MnGe in P2_13, No. 198, under 10 GPa pressure
functional: PBEsol
lowest optical phonon frequency at Γ (imaginary shown as negative): 151.1 1/cm